Calculated properties

DFT (r2SCAN) predicts that ScIn2GaO6 (space group P-6m2) has a unit-cell parameter a of 3.389 Å, a lattice parameter c of 12.23 Å, a density of 6.012 g/cm3 and a mean nearest-neighbour distance of 2.032 Å.
PET-OMAD-S+D3(BJ) (machine-learned potential) gives SnPbSi2O8 (space group P2/m) an isotropic shear modulus μ (Hill approximation) of 115.3 GPa, a VRH Young's modulus of 295.7 GPa, a ν (Hill average) of 0.282, a longitudinal acoustic velocity (polycrystalline average) of 7.422 km s⁻¹, a polycrystalline transverse sound velocity of 4.090 km s⁻¹ and a Debye temperature derived from elastic moduli of 624.9 K.
In experiments on SiO2 (quartz, P3121), the refractive index is 1.553 (at 589.3 nm, 293 K). In experiments on SiO2 (α-quartz, P3121), the electronic permittivity is 2.4. DFT (LDA) predicts that silicon(IV) oxide (space group C2221) has a relative permittivity εr (electronic contribution, averaged over directions) of 2.237 and a direction-averaged n(0) of 1.496.
SevenNet-0+D3(BJ) (machine-learned potential) predicts that PbCd3Se3S (space group Cm) has an atomic volume of 29.9 Å³ per atom.